Simulation summary

Q: What does PBE give for substitutional gallium in lonsdaleite (carbon) (1 of 72 replaced) (remark: doubtful)?
A: The total spin magnetic moment of the cell is 0.087 Bohr magnetons and the max. atomic spin moment m_s is 0.015 Bohr magnetons.